Calculations on rhombohedral MgZnO2 (space group R3m) (+1.5% biaxial strain in the (0001) plane) with PBE yield a strain energy per atom of 4.064 meV/atom and an average of the two in-plane principal stresses (tension taken as positive) of 3.576 GPa.

With PET-OMAD-S (machine-learned potential), we obtain for tetragonal ZrTiO4 (space group I-4m2) (-1.2% uniaxial strain along [110]) a strain energy per atom of 0.731 meV/atom and a σ (uniaxial, tension positive) of -1.538 GPa.

Calculations on a sheet of CdMgCl4 (+3.2% biaxial strain in its plane) with PET-MAD-S 1.6+D3(BJ) (machine-learned potential) yield a strain energy per atom of 11.26 meV/atom and a mean in-plane stress (σ_xx + σ_yy)/2 (negative in compression) of 1.312 N/m.

Calculations on tetragonal BaSrTi2O6 (space group I4mm) (+1% biaxial strain in the (100) plane) with rigid-ion Morse (force field) (remark: doubtful) yield a strain energy per atom of 2.646 meV/atom and an average of the two in-plane principal stresses (tension taken as positive) of 3.355 GPa.

Calculations on tetragonal Hf2SnSiO8 (space group I-4m2) (-4.5% biaxial strain in the (110) plane) with PET-OMAD-S (machine-learned potential) yield a strain energy per atom of 47.08 meV/atom and an average of the two in-plane principal stresses (tension taken as positive) of -14.64 GPa.

Calculations on trigonal MgCdPI (space group P3m1) (+1% biaxial strain in the (0001) plane, other dimensions held) with PBEsol+D3(BJ) yield a strain energy per atom of 2.174 meV/atom and an average of the two in-plane principal stresses (tension taken as positive) of 1.195 GPa.

With vdW-DF-cx, we obtain for orthorhombic SnGeO4 (space group Pmn2_1) (+2% biaxial strain in the (010) plane, other dimensions held) a strain energy per atom of 10.64 meV/atom and an average of the two in-plane principal stresses (tension taken as positive) of 7.387 GPa.

With PBEsol, we obtain for monoclinic Ge4S2SeTe (space group Cm) (+1.5% uniaxial strain along [001]) a strain energy per atom of 0.975 meV/atom and a σ (uniaxial, tension positive) of 0.986 GPa.

With MACE-MPA-0 (machine-learned potential), we obtain for trigonal TaV2MoCN3 (space group P3m1) (+2.4% biaxial strain in the (0001) plane, other dimensions held) a strain energy per atom of 23.97 meV/atom and an average of the two in-plane principal stresses (tension taken as positive) of 15.10 GPa.

With PBEsol, we obtain for rhombohedral Hg7ZnSe3Te5 (space group R3m) (+1.5% biaxial strain in the (0001) plane) a strain energy per atom of 3.367 meV/atom and an average of the two in-plane principal stresses (tension taken as positive) of 1.143 GPa.

With MACE-MPA-0 (machine-learned potential), we obtain for monoclinic GaAl2BP4 (space group Pm) (+2% biaxial strain in the (001) plane) a strain energy per atom of 5.442 meV/atom and an average of the two in-plane principal stresses (tension taken as positive) of 2.352 GPa.

With PET-MAD-S 1.6 (machine-learned potential), we obtain for rhombohedral Ge2BiSb3Te8 (space group R3m) (-0.5% biaxial strain in the (0001) plane) a strain energy per atom of 0.210 meV/atom and an average of the two in-plane principal stresses (tension taken as positive) of -0.218 GPa.

With MACE-MPA-0 (machine-learned potential), we obtain for tetragonal BaCoFeAs2 (space group I-4m2) (-1% biaxial strain in the (001) plane) a strain energy per atom of 0.979 meV/atom and an average of the two in-plane principal stresses (tension taken as positive) of -0.802 GPa.

With TPSS, we obtain for CuPt-ordered InAlP2 (space group R3m) (-4.5% biaxial strain in the (0001) plane, other dimensions held) a strain energy per atom of 58.26 meV/atom and an average of the two in-plane principal stresses (tension taken as positive) of -9.529 GPa.

Calculations on monoclinic Si8CGe7 (space group C2) (+1.5% biaxial strain in the (001) plane) with PBEsol yield a strain energy per atom of 4.915 meV/atom and an average of the two in-plane principal stresses (tension taken as positive) of 2.675 GPa.

With PBE, we obtain for monoclinic HfZrO4 (space group P2_1/m) (-1.5% biaxial strain in the (010) plane, other dimensions held) a strain energy per atom of 6.742 meV/atom and an average of the two in-plane principal stresses (tension taken as positive) of -6.086 GPa.

Calculations on a two-dimensional crystal of GeS (+2.4% uniaxial strain in its plane, at right angles to a shortest lattice vector) with PBEsol yield a strain energy per atom of 0.629 meV/atom and an in-plane uniaxial stress (+ tensile, − compressive) of 0.225 N/m.

With PBE, we obtain for Al2PAs (space group P-4m2) (+4.5% shear strain between [100] and [001]) a strain energy per atom of 7.794 meV/atom and a stress in shear of 2.503 GPa.

Calculations on B3 ZnO (+3% uniaxial strain along [111]) with MS2 yield a strain energy per atom of 5.363 meV/atom and a σ (uniaxial, tension positive) of 5.048 GPa.

With PBEsol, we obtain for tetragonal HfZrSi2O8 (space group I-4m2) (+2.4% uniaxial strain along [100]) a strain energy per atom of 7.008 meV/atom and a σ (uniaxial, tension positive) of 8.422 GPa.

Calculations on B1 CsF (+4.5% biaxial strain in the (001) plane, other dimensions held) with PET-MAD-S 1.6 (machine-learned potential) yield a strain energy per atom of 17.34 meV/atom and an average of the two in-plane principal stresses (tension taken as positive) of 1.966 GPa.

With PBE, we obtain for C54-TiSi2 (+1% uniaxial strain along [001]) (remark: doubtful) a strain energy per atom of 1.640 meV/atom.

Calculations on trigonal CrMoN2 (space group P-3m1) (-1.5% biaxial strain in the (0001) plane) with PET-MAD-S 1.6 (machine-learned potential) yield a strain energy per atom of 7.637 meV/atom and an average of the two in-plane principal stresses (tension taken as positive) of -9.906 GPa.

With PET-OMat-S (machine-learned potential), we obtain for Zn2SSe (space group P3m1) (+3% uniaxial strain along [11-20], other dimensions held) a strain energy per atom of 6.182 meV/atom and a σ (uniaxial, tension positive) of 2.916 GPa.

Calculations on rhombohedral NaLiNb2O6 (space group R3) (-3.6% biaxial strain in the (0001) plane) with PET-OMat-S (machine-learned potential) yield a strain energy per atom of 19.06 meV/atom and an average of the two in-plane principal stresses (tension taken as positive) of -7.562 GPa.

With MACE-MPA-0+D3(BJ) (machine-learned potential), we obtain for L12 Pd3Sn (space group Pm-3m) (-0.5% uniaxial strain along [111]) a strain energy per atom of 0.261 meV/atom and a σ (uniaxial, tension positive) of -1.044 GPa.

With PBE, we obtain for cubic Cu2O (space group Pn-3m) (+3% uniaxial strain along [111]) a strain energy per atom of 0.760 meV/atom and a σ (uniaxial, tension positive) of 0.508 GPa.

With MACE-MPA-0 (machine-learned potential), we obtain for MgInAlO4 (space group Imma) (-2.25% biaxial strain in the (001) plane, other dimensions held) a strain energy per atom of 12.96 meV/atom and an average of the two in-plane principal stresses (tension taken as positive) of -8.423 GPa.

With Stillinger-Weber (force field), we obtain for trigonal Zn3S2Te (space group P3m1) (+2% biaxial strain in the (0001) plane, other dimensions held) a strain energy per atom of 14.90 meV/atom and an average of the two in-plane principal stresses (tension taken as positive) of 4.885 GPa.

With GFN1-xTB (tight binding), we obtain for rhombohedral In3Al2P5 (space group R3m) (+2.4% uniaxial strain along [0001], other dimensions held) a strain energy per atom of 5.327 meV/atom and a σ (uniaxial, tension positive) of 2.858 GPa.

With SevenNet-0 (machine-learned potential), we obtain for trigonal CuZnO2 (space group P3m1) (+1.12% shear strain between [1-100] and [0001]) a strain energy per atom of 0.101 meV/atom and a stress in shear of 0.245 GPa.

With PBEsol, we obtain for a two-dimensional crystal of InBiPBr (+1% biaxial strain in its plane) a strain energy per atom of 1.024 meV/atom and a mean in-plane stress (σ_xx + σ_yy)/2 (negative in compression) of 0.593 N/m.